Calculated properties

DFT (r2SCAN) gives La3ScIr8 (R3m) an absorption cross section per unit volume of a small sphere in water from 400 to 700 nm of 12 μm²/μm³ and an absorption cross section per unit volume of a small sphere in water from 700 to 1350 nm of 2.7 μm²/μm³. DFT (r2SCAN) gives HfAg2Zn3 (P6/mmm) an absorption cross section per unit volume of a small sphere in water from 400 to 700 nm of 20 μm²/μm³ and an absorption cross section per unit volume of a small sphere in water from 700 to 1350 nm of 5.2 μm²/μm³. DFT (r2SCAN) predicts that ThNi2H2 (P6/mmm) has an absorption cross section per unit volume of a small sphere in water from 400 to 700 nm of 22 μm²/μm³ and an absorption cross section per unit volume of a small sphere in water from 700 to 1350 nm of 4.3 μm²/μm³. DFT (r2SCAN) gives YbZnPb (P63mc) an absorption cross section per unit volume of a small sphere in water from 400 to 700 nm of 9.1 μm²/μm³ and an absorption cross section per unit volume of a small sphere in water from 700 to 1350 nm of 3.9 μm²/μm³. DFT (r2SCAN) predicts that HfZr3Al8 (R3m) has an absorption cross section per unit volume of a small sphere in water from 400 to 700 nm of 11 μm²/μm³ and an absorption cross section per unit volume of a small sphere in water from 700 to 1350 nm of 3.5 μm²/μm³. DFT (r2SCAN) gives MnNiCuZn (F-43m) an absorption cross section per unit volume of a small sphere in water from 400 to 700 nm of 23 μm²/μm³ and an absorption cross section per unit volume of a small sphere in water from 700 to 1350 nm of 5.3 μm²/μm³. DFT (r2SCAN) predicts that HfAuZn2 (Cmcm) has an absorption cross section per unit volume of a small sphere in water from 400 to 700 nm of 15 μm²/μm³ and an absorption cross section per unit volume of a small sphere in water from 700 to 1350 nm of 4.7 μm²/μm³. DFT (r2SCAN) predicts that Y2RuIrZn (Imm2) has an absorption cross section per unit volume of a small sphere in water from 400 to 700 nm of 14 μm²/μm³ and an absorption cross section per unit volume of a small sphere in water from 700 to 1350 nm of 5.4 μm²/μm³. DFT (r2SCAN) predicts that Tc3Ir (P63/mmc) has an absorption cross section per unit volume of a small sphere in water from 400 to 700 nm of 5.6 μm²/μm³ and an absorption cross section per unit volume of a small sphere in water from 700 to 1350 nm of 3.7 μm²/μm³. DFT (r2SCAN) predicts that Y2Rh2Zn3 (C2/m) has an absorption cross section per unit volume of a small sphere in water from 400 to 700 nm of 19 μm²/μm³ and an absorption cross section per unit volume of a small sphere in water from 700 to 1350 nm of 5.2 μm²/μm³. DFT (r2SCAN) predicts that Ca2Pt4GeAs3 (P-4m2) has an absorption cross section per unit volume of a small sphere in water from 400 to 700 nm of 24 μm²/μm³ and an absorption cross section per unit volume of a small sphere in water from 700 to 1350 nm of 6.6 μm²/μm³. r2SCAN+rVV10 predicts that La2PtTe (P63/mmc) has an absorption cross section per unit volume of a small sphere in water from 400 to 700 nm of 11 μm²/μm³ and an absorption cross section per unit volume of a small sphere in water from 700 to 1350 nm of 11 μm²/μm³. DFT (r2SCAN) predicts that Na3Pd3Cd2 (P-62m) has an absorption cross section per unit volume of a small sphere in water from 400 to 700 nm of 28 μm²/μm³ and an absorption cross section per unit volume of a small sphere in water from 700 to 1350 nm of 6.9 μm²/μm³. DFT (r2SCAN) gives Rb2AgPbF6 (Fm-3m) an absorption cross section per unit volume of a small sphere in water from 400 to 700 nm of 1.1 μm²/μm³ and an absorption cross section per unit volume of a small sphere in water from 700 to 1350 nm of 35 μm²/μm³. DFT (r2SCAN) predicts that kojonenite (Pd7SnTe2) has an absorption cross section per unit volume of a small sphere in water from 400 to 700 nm of 26 μm²/μm³ and an absorption cross section per unit volume of a small sphere in water from 700 to 1350 nm of 5.4 μm²/μm³. DFT (r2SCAN) predicts that YHfB4 (P6/mmm) has an absorption cross section per unit volume of a small sphere in water from 400 to 700 nm of 11 μm²/μm³ and an absorption cross section per unit volume of a small sphere in water from 700 to 1350 nm of 13 μm²/μm³.